DFT-LDA gives the (100) surface plane of B<sub>2</sub>Mn<sub>2</sub>Y (I4/mmm, tetragonal) (3.4 Å thick film) a magnetic moment of 1.1 μB per atom.
r2SCAN meta-GGA gives HfMoNbO<sub>6</sub>V (R3, rhombohedral) (remark: doubtful: the run may have ended in a false, metastable or unconverged electronic or spin state) a magnetic moment of 0.5 μB per atom.
DFT (PBEsol) predicts that the (0001) surface plane of CeBr<sub>3</sub> (cerium(III) bromide) (P6<sub>3</sub>/m, hexagonal) (12.9 Å thick film) has a magnetic moment of 0.2 μB per atom.
r2SCAN meta-GGA gives the (100) surface plane of Mn<sub>3</sub>Pd<sub>7</sub> (C2/m, monoclinic) (20.3 Å thick film) (remark: not the ground state) a magnetic moment of 1.4 μB per atom.
DFT (PBEsol) predicts that the (100) surface of EuCuGa3 (I4mm) (4.2 Å film) (remark: not the ground state) has a magnetic moment of 1.4 μB per atom.
r2SCAN meta-GGA predicts that CsHfTe<sub>5</sub>U (Pmma, orthorhombic) has a magnetic moment of 0.3 μB per atom.
DFT (PBEsol) gives the (10-10) surface of Y2Fe3Al (P63/mmc) (8.9 Å film) a magnetic moment of 0.8 μB per atom.
DFT (PBEsol) predicts that the (100) surface of MgSnFeF6 (C2) (5.3 Å film) has a magnetic moment of 0.4 μB per atom.
PBEsol+SOC gives the (11-20) surface plane of beta-uranium disilicide (10.0 Å thick film) (remark: doubtful: differences from other cells or methods may come from unequal k-meshes, smearings or other settings) a magnetic moment of 0.4 μB per atom.
r2SCAN meta-GGA predicts that the (010) surface of CrFe2Rh3 (Cmmm) (16.8 Å film) (remark: doubtful) has a magnetic moment of 1.2 μB per atom.
r2SCAN meta-GGA gives the (110) surface plane of CrN<sub>2</sub>Ni (I-42d, tetragonal) (9.1 Å thick film) (remark: doubtful) a magnetic moment of 0.0 μB per atom.
r2SCAN meta-GGA predicts that the (11-20) surface plane of Co<sub>3</sub>Ru (P-6m2, hexagonal) (5.1 Å thick film) has a magnetic moment of 1.7 μB per atom.
HSE06 hybrid DFT predicts that Br<sub>2</sub>CoO<sub>3</sub>Sb<sub>2</sub> (P-1, triclinic) (remark: not the ground state) has a magnetic moment of 0.4 μB per atom.
PBEsol+SOC gives the (100) surface plane of EuHBr (europium hydride bromide) (P4/nmm, tetragonal) (4.1 Å thick film) a magnetic moment of 2.3 μB per atom.
DFT-LDA predicts that a freestanding sheet of CoSb<sub>2</sub>F<sub>12</sub> (cobalt(II) hexafluoroantimonate) (P-1, triclinic) (2 monolayers) has a magnetic moment of 0.2 μB per atom.
WC gives the (110) surface of Ti2FeCoSb2 (I-42d) (6.2 Å film) a magnetic moment of 0.2 μB per atom.
DFT (PBEsol) gives a (010) thin film of Ni<sub>2</sub>Pt (thickness ~11 Å, Co replacing the outermost Ni atoms) a magnetic moment of 0.8 μB per atom.
DFT (PBEsol) gives the (100) surface of HoNi2B2C (I4/mmm) (5.2 Å film) a magnetic moment of 0.6 μB per atom.
r2SCAN meta-GGA gives the (100) surface plane of GdGeSc (I4/mmm, tetragonal) (4.2 Å thick film) a magnetic moment of 2.7 μB per atom.
HSE06 hybrid DFT predicts that a (110) thin film of Fe<sub>4</sub>Ge (thickness ~9 Å, Os replacing the outermost Fe atoms) has a magnetic moment of 1.8 μB per atom.
r2SCAN+rVV10 gives Al<sub>5</sub>CoCuPt (P4mm, tetragonal) a magnetic moment of 0.1 μB per atom.
r2SCAN meta-GGA gives CrMgO<sub>3</sub> (R-3, rhombohedral) a magnetic moment of 0.4 μB per atom.
r2SCAN meta-GGA gives the (110) surface plane of Fe<sub>5</sub>Ni<sub>2</sub>PdPt<sub>2</sub> (Pmmm, orthorhombic) (4.3 Å thick film) a magnetic moment of 1.8 μB per atom.
BEEF-vdW gives the (100) surface plane of FeNiPdPt (I-4m2, tetragonal) (3.8 Å thick film) a magnetic moment of 1.2 μB per atom.